Sr2Ta5O9 in P4/mmm
functional: r²SCAN
interband contribution to ε2 at 3 eV: 5.6
interband contribution to ε2 at 5 eV: 2.6

CdCl2-type nickel iodide
functional: r²SCAN+U+rVV10 shifted to the HSE06 gap
calculated blueshift of the absorption onset from the bandgap: 0.37 eV
direct absorption onset at α = 10 μm⁻¹: 2.90 eV
direct-transition absorption coefficient α(589 nm): 0.00 per μm
theoretical maximum power conversion efficiency of a 0.5 μm thick solar cell from direct absorption: 8.1 %

Y2Be2GeO7 in P-421m
functional: r²SCAN+SOC
valence-band spin splitting Δv: 0.00 meV
spin splitting ΔCB: 0.00 meV

TbFe2Ge2 in I4/mmm
functional: r²SCAN
hyperbolic bandwidth: 0.00 eV
mean ε2 over 800–2500 nm (interband only, no Drude term): 26

Sr3Ca2Bi3 in P63/mcm
functional: r²SCAN+rVV10
mean Sr Bader volume: 24.0 Å³
mean Ca Bader volume: 16.5 Å³
mean Bi Bader volume: 56.2 Å³

C24H20N4 in I-42m
functional: r²SCAN+rVV10
first-order pressure coefficient of the electronic gap: -47.4 meV/GPa
calculated derivative of the band gap with respect to ln V: 0.59 eV
calculated aV (lowest direct gap): 0.36 eV
hydrostatic bulk modulus: 12.5 GPa

CsNaMgO2 in C2/c
functional: HSE
calculated band gap: 4.68 eV

Ca8PdIn2 in C2/m
functional: r²SCAN
L* value: 79
CIELAB red-green coordinate a*: 0.00
CIELAB b*: 4
C*: 4

CsRb(BH4)2 in R-3m
functional: r²SCAN+SOC
valence-band spin splitting Δv: 0.00 meV
linear-in-k valence-band spin-splitting parameter: 0.00 eV Å
spin splitting ΔCB: 0.00 meV
SOC-induced spin-splitting parameter α (conduction band): 0.00 eV Å

Sr2CaAg6 in P6/mmm
functional: r²SCAN
optical reflectivity R at 450 nm: 66 %
optical reflectivity R at 550 nm: 66 %
optical reflectivity R at 633 nm: 66 %
optical reflectivity R at 650 nm: 65 %

RbCeMnSe3 in Cmcm
functional: r²SCAN+rVV10 shifted to the HSE06 gap
RI at 589 nm (along a): 2.24
refractive index n along [010] at λ = 589 nm: 2.07
RI at 589 nm (along c): 2.24

tetragonal tungsten bronze K2LaTa5O15
functional: r²SCAN
magnitude of e²qQ/h at the La site: 4.99 MHz
highest nuclear quadrupole resonance frequency of lanthanum: 1.07 MHz